Computed values

compound, symmetry, theory, remark, result, lab value
CsRbMg₂P₂, "P4mm, tetragonal", DFT-HSE06, -, D_calc 3.222 g/cc; mean nearest-neighbour (NN) spacing 2.936 angstrom; average distance from Cs to its 18 nearest neighbors 4.001 angstrom; average distance from Rb to its 18 nearest neighbors 3.947 angstrom, -
KNaH₂, "P4/mmm, tetragonal", DFT-PBEsol, -, D_calc 1.468 g/cc; mean nearest-neighbour (NN) spacing 2.624 angstrom; average distance from K to its 6 nearest neighbors 2.627 angstrom; average distance from Na to its 6 nearest neighbors 2.627 angstrom, -
Ta₃Ti₃WCo₅, "Imm2, orthorhombic", DFT-PBEsol, -, D_calc 11.67 g/cc; mean nearest-neighbour (NN) spacing 2.583 angstrom; cell length a 4.282 angstrom; unit-cell parameter b 12.79 angstrom; cell length c 6.050 angstrom; average distance from Ti to its 14 nearest neighbors 2.791 angstrom, -
CaBiSbO₄, "Cm, monoclinic", DFT-PBEsol, -, D_calc 6.270 g/cc; mean nearest-neighbour (NN) spacing 2.142 angstrom; cell length a 11.10 angstrom; unit-cell parameter b 3.498 angstrom; cell length c 6.480 angstrom; cell angle beta (conventional cell) 113.8 deg, -
Au₆MgCu₇, "Amm2, orthorhombic", DFT-r2SCAN, -, D_calc 13.51 g/cc; mean nearest-neighbour (NN) spacing 2.589 angstrom; cell length a 4.400 angstrom; unit-cell parameter b 4.401 angstrom; cell length c 20.96 angstrom; average distance from Mg to its 10 nearest neighbors 2.705 angstrom, -
CePt₂RhB, "P4/mmm, tetragonal", DFT-PBEsol, -, D_calc 13.61 g/cc; mean nearest-neighbour (NN) spacing 2.310 angstrom; average distance from Rh to its 2 nearest neighbors 2.109 angstrom; average distance from Pt to its 2 nearest neighbors 2.158 angstrom, -
Mg₂Sc₄Sn₃Si, "Amm2, orthorhombic", DFT-r2SCAN, -, D_calc 4.593 g/cc; mean nearest-neighbour (NN) spacing 2.801 angstrom; cell length a 4.132 angstrom; unit-cell parameter b 10.39 angstrom; cell length c 10.32 angstrom; average distance from Sn to its 9 nearest neighbors 2.968 angstrom, -
Bi₂Te₃SeCl₈, "P1, triclinic", HSE06+D3, -, D_calc 4.132 g/cc; mean nearest-neighbour (NN) spacing 2.616 angstrom; cell length a 7.158 angstrom; unit-cell parameter b 7.386 angstrom; cell length c 9.184 angstrom; average distance from Te to its 2 nearest neighbors 2.602 angstrom, -
Ti2O3, Pbcn, DFT-r2SCAN, -, D_calc 4.708 g/cc; mean nearest-neighbour (NN) spacing 1.992 angstrom; cell length a 7.471 angstrom; unit-cell parameter b 5.169 angstrom; cell length c 5.251 angstrom; average distance from Ti to its 6 nearest neighbors 2.054 angstrom, "Ti2O3 (corundum, R-3c): density 4.574 g/cm³ (298 K, X-ray diffraction)"
Ba₄Ni₇PtP₁₂, "P-1, triclinic", DFT-PBEsol, -, D_calc 5.395 g/cc; mean nearest-neighbour (NN) spacing 2.335 angstrom; cell length a 5.433 angstrom; unit-cell parameter b 8.176 angstrom; cell length c 11.23 angstrom; average distance from Pt to its 4 nearest neighbors 2.390 angstrom, -
Sr₄Pd₄Au₄As₄Bi₃Sb, "I4mm, tetragonal", DFT-r2SCAN, -, D_calc 9.119 g/cc; mean nearest-neighbour (NN) spacing 2.818 angstrom; cell length a 6.715 angstrom; cell length c 21.10 angstrom; average distance from Sb to its 5 nearest neighbors 2.641 angstrom; average distance from Bi to its 5 nearest neighbors 2.782 angstrom, -
Zr₂Cu₃Ga, "Fmmm, orthorhombic", DFT-r2SCAN, -, D_calc 7.766 g/cc; mean nearest-neighbour (NN) spacing 2.606 angstrom, -
Co3NiIn12, Amm2, DFT-r2SCAN, -, D_calc 8.107 g/cc; mean nearest-neighbour (NN) spacing 2.596 angstrom; cell length a 7.134 angstrom; unit-cell parameter b 9.638 angstrom; cell length c 9.614 angstrom; average distance from Co to its 9 nearest neighbors 2.682 angstrom, -
Hf₄Pt₄ZnCd₃, "P-1, triclinic", DFT-r2SCAN, -, D_calc 14.41 g/cc; mean nearest-neighbour (NN) spacing 2.729 angstrom; cell length a 4.920 angstrom; unit-cell parameter b 7.144 angstrom; cell length c 7.145 angstrom; average distance from Zn to its 12 nearest neighbors 2.940 angstrom, -
RbK3Te2Br8I4, Pm, DFT-HSE06, -, D_calc 3.714 g/cc; mean nearest-neighbour (NN) spacing 2.928 angstrom; cell length a 8.075 angstrom; unit-cell parameter b 7.825 angstrom; cell length c 11.36 angstrom; cell angle beta (conventional cell) 92.11 deg, -
FeMn₅Pt₄, "Amm2, orthorhombic", DFT-PBEsol, doubtful, D_calc 13.79 g/cc; mean nearest-neighbour (NN) spacing 2.496 angstrom; cell length a 4.288 angstrom; unit-cell parameter b 2.878 angstrom; cell length c 21.68 angstrom; average distance from Mn to its 12 nearest neighbors 2.665 angstrom, -
Sn4Ge4SeSTe6, Pm, DFT-PBEsol, -, D_calc 6.316 g/cc; mean nearest-neighbour (NN) spacing 2.873 angstrom; cell length a 7.303 angstrom; unit-cell parameter b 4.216 angstrom; cell length c 14.23 angstrom; cell angle beta (conventional cell) 99.85 deg, -
Mo₃WSe₄S₄, "Cm, monoclinic", r²SCAN+D3(BJ), -, D_calc 6.573 g/cc; mean nearest-neighbour (NN) spacing 2.439 angstrom; cell length a 26.10 angstrom; unit-cell parameter b 3.234 angstrom; cell length c 5.590 angstrom; cell angle beta (conventional cell) 101.2 deg, -
BaSrSnO₄, "Cmc2₁, orthorhombic", DFT-PBEsol, -, D_calc 6.217 g/cc; mean nearest-neighbour (NN) spacing 2.186 angstrom; cell length a 5.803 angstrom; unit-cell parameter b 12.83 angstrom; cell length c 5.849 angstrom; average distance from Sr to its 8 nearest neighbors 2.750 angstrom, -
YTiPt, P-62m, DFT-r2SCAN, -, D_calc 8.909 g/cc; mean nearest-neighbour (NN) spacing 2.709 angstrom; cell length a 6.806 angstrom; cell length c 4.625 angstrom; average distance from Y to its 15 nearest neighbors 3.292 angstrom, -
NaBaSrO6At, F-43m, DFT-PBEsol, -, D_calc 6.267 g/cc; mean nearest-neighbour (NN) spacing 2.198 angstrom; cell length a 8.373 angstrom; average distance from Ba to its 12 nearest neighbors 2.963 angstrom; average distance from Sr to its 12 nearest neighbors 2.963 angstrom, -
CsKAs₃, "Fmmm, orthorhombic", DFT-HSE06, -, D_calc 3.555 g/cc; mean nearest-neighbour (NN) spacing 2.887 angstrom; cell length a 8.902 angstrom; unit-cell parameter b 10.14 angstrom; cell length c 16.43 angstrom; average distance from K to its 10 nearest neighbors 3.562 angstrom, -
wurtzite-stannite Ag₂ZnSiS₄, -, DFT-HSE06, -, D_calc 4.316 g/cc; mean nearest-neighbour (NN) spacing 2.256 angstrom; cell length a 7.376 angstrom; unit-cell parameter b 7.067 angstrom; cell length c 6.459 angstrom; average distance from Ag to its 4 nearest neighbors 2.566 angstrom, "Ag2ZnSiS4 (monoclinic, Pc): density 4.366 g/cm³ (calculated from X-ray cell)"
BaAg₂SnTe₃Se, "P1, triclinic", DFT-PBEsol, -, D_calc 6.208 g/cc; mean nearest-neighbour (NN) spacing 2.749 angstrom; cell length a 6.762 angstrom; unit-cell parameter b 6.898 angstrom; cell length c 6.964 angstrom; average distance from Te to its 2 nearest neighbors 2.752 angstrom, -
Mg₂AgGaSeS₃, "Cm, monoclinic", DFT-HSE06, -, D_calc 3.624 g/cc; mean nearest-neighbour (NN) spacing 2.377 angstrom; cell length a 8.213 angstrom; unit-cell parameter b 8.207 angstrom; cell length c 6.798 angstrom; cell angle beta (conventional cell) 126.6 deg, -
Cd3ZnSTeSe2, Amm2, DFT-PBEsol, -, D_calc 5.495 g/cc; mean nearest-neighbour (NN) spacing 2.554 angstrom; cell length a 4.216 angstrom; unit-cell parameter b 8.552 angstrom; cell length c 12.07 angstrom; average distance from Te to its 4 nearest neighbors 2.733 angstrom, -
TiNi, Cmcm, DFT-r2SCAN, -, D_calc 6.573 g/cc; mean nearest-neighbour (NN) spacing 2.522 angstrom; cell length a 2.888 angstrom; unit-cell parameter b 18.50 angstrom; cell length c 4.032 angstrom; average distance from Ni to its 11 nearest neighbors 2.623 angstrom, TiNi (phase not stated): density 6.45 g/cm³ (near-equiatomic alloy)
Na₂MoCl₄F₂, "C2/m, monoclinic", DFT-r2SCAN, -, D_calc 2.916 g/cc; mean nearest-neighbour (NN) spacing 2.226 angstrom; cell length a 5.788 angstrom; unit-cell parameter b 11.65 angstrom; cell length c 5.567 angstrom; cell angle beta (conventional cell) 102.7 deg, -
Ga₂Al₂TeSe₅, "P1, triclinic", DFT-HSE06, -, D_calc 4.524 g/cc; mean nearest-neighbour (NN) spacing 2.416 angstrom; cell length a 6.703 angstrom; unit-cell parameter b 6.853 angstrom; cell length c 6.891 angstrom; average distance from Te to its 2 nearest neighbors 2.530 angstrom, -
MgTiN₂, "Pnma, orthorhombic", DFT-HSE06, -, D_calc 3.667 g/cc; mean nearest-neighbour (NN) spacing 1.964 angstrom; cell length a 6.056 angstrom; unit-cell parameter b 4.242 angstrom; cell length c 7.064 angstrom; average distance from Mg to its 4 nearest neighbors 2.119 angstrom, -
ditantalum carbide, "Pnma, orthorhombic", DFT-r2SCAN, -, D_calc 15.02 g/cc; mean nearest-neighbour (NN) spacing 2.172 angstrom; cell length a 10.91 angstrom; unit-cell parameter b 3.071 angstrom; cell length c 4.934 angstrom; average distance from Ta to its 3 nearest neighbors 2.186 angstrom, Ta2C (hexagonal): density 15 g/cm³ (theoretical)
ZrTi₂Pt₂NiGe₃, "Cm, monoclinic", DFT-HSE06, -, D_calc 9.158 g/cc; mean nearest-neighbour (NN) spacing 2.492 angstrom; cell length a 13.79 angstrom; unit-cell parameter b 4.178 angstrom; cell length c 5.942 angstrom; cell angle beta (conventional cell) 115.3 deg, -